* trirutile zinc tantalate: HSEsol (remark: of the electrons alone, at long wavelengths) refraction index 2.17, Δn 0.0779